{"formula": "Al1 Cu1 V1", "sg": "P4/nmm, #129", "xc": "DFT-PBEsol", "heat of formation [eV/atom]": -0.2}